Simulation summary

Within MACE-MPA-0 (machine-learned potential), Sr2HfZrO6 in P4/mmm is found to have a V/N of 14.5 A^3/atom.